{"formula": "one Na adatom on unsupported graphene with one missing C atom, under 2% biaxial tension", "xc": "RPBE on r²SCAN+rVV10 geometries", "remark": "the same calculation in r2SCAN+rVV10 missed its lab check", "energy relative to an adatom on the pristine sheet at its deepest site [eV]": -1.07}
{"formula": "Sr adatom on a free-standing 1T-SnS2 monolayer containing a single top-layer S vacancy", "xc": "RPBE on r²SCAN+rVV10 geometries", "remark": "the same calculation in r2SCAN+rVV10 missed its lab check; the highest hop lies on one face, not in the crossing", "energy of the penetration transition state referenced to the adatom on the pristine sheet [eV]": 0.61}
{"formula": "Cr adatom on freestanding h-BN monolayer with a B vacancy, biaxially stretched by 2%", "xc": "HSE06+rVV10 on r²SCAN+rVV10 geometries", "remark": "the same calculation in r2SCAN+rVV10 missed its lab check", "energy relative to an adatom on the pristine sheet at its deepest site [eV]": -8.89, "energy of the penetration transition state referenced to the adatom on the pristine sheet [eV]": -7.76}
{"formula": "Pd adatom on a free-standing 1T-ZrS2 monolayer with a nearest-neighbour S divacancy across the layer, one vacancy in the top and one in the bottom face", "xc": "RPBE on r²SCAN+rVV10 geometries", "remark": "the same calculation in r2SCAN+rVV10 missed its lab check; the empty opening is metastable", "energy relative to an adatom on the pristine sheet at its deepest site [eV]": -0.69}